Simulation summary

At the r²SCAN level, tellurium-site phosphorus (P_Te) in Sb₃Te₂ [#166] (site fraction 1/26) shows a density of electronic states g(E) within roughly 0.4 eV on either side of the Fermi level of 0.503 states/eV per atom. At the r²SCAN level, a neutral ruthenium vacancy defect (Vac_Ru) (next to 8 Ru, 2 Ta and 2 Ti) in TiTaRu₆ [#123] (32-atom simulation cell) shows a density of electronic states g(E) within roughly 0.4 eV on either side of the Fermi level of 1.069 states/eV per atom. At the PBEsol level, a neutral zirconium vacancy defect (Vac_Zr) in ZrInAl₂ [#119] (36-atom simulation cell) shows a density of electronic states g(E) within roughly 0.4 eV on either side of the Fermi level of 0.390 states/eV per atom. According to WC, O substituting for N in Ba3CrN3 [P63/m] (1 in 12) has a density of electronic states g(E) within roughly 0.4 eV on either side of the Fermi level of 0.250 states/eV per atom, an electron spin polarization in an energy window around EF of 10.85 %, a total magnetic moment per cell of 0.943 Bohr magnetons and a highest spin magnetic moment among all atomic sites of 0.874 Bohr magnetons. At the r²SCAN level, LaIr3Zn2 [P6/mmm] shows a density of electronic states g(E) within roughly 0.4 eV on either side of the Fermi level of 0.771 states/eV per atom. At the PBEsol+SOC level, YZnAl [#189] shows a density of electronic states g(E) within roughly 0.4 eV on either side of the Fermi level of 0.476 states/eV per atom. At the r²SCAN level, MnFe₂Si [#225] shows a density of electronic states g(E) within roughly 0.4 eV on either side of the Fermi level of 0.730 states/eV per atom, an electron spin polarization in an energy window around EF of 93.48 % and a highest spin magnetic moment among all atomic sites of 2.840 Bohr magnetons. According to LDA, titanium-site tantalum (Ta_Ti) in TiV₇ [#166] (site fraction 1/4) has a density of electronic states g(E) within roughly 0.4 eV on either side of the Fermi level of 1.634 states/eV per atom. At the r2SCAN+rVV10 level, RuRh₃Co₂Al₆ [#123] shows a density of electronic states g(E) within roughly 0.4 eV on either side of the Fermi level of 0.290 states/eV per atom, an electron spin polarization in an energy window around EF of 14.87 % and a highest spin magnetic moment among all atomic sites of 0.608 Bohr magnetons. At the optB88-vdW level, neutral carbon on the arsenic site (C_As) in TiNbCAs [#164] (32-atom simulation cell) shows a density of electronic states g(E) within roughly 0.4 eV on either side of the Fermi level of 0.336 states/eV per atom. At the r2SCAN+rVV10 level, MgAg6Al [P-6m2] (remark: doubtful) shows a density of electronic states g(E) within roughly 0.4 eV on either side of the Fermi level of 0.296 states/eV per atom. According to LDA, Ti₃Co₄Cu [#166] has a density of electronic states g(E) within roughly 0.4 eV on either side of the Fermi level of 0.796 states/eV per atom.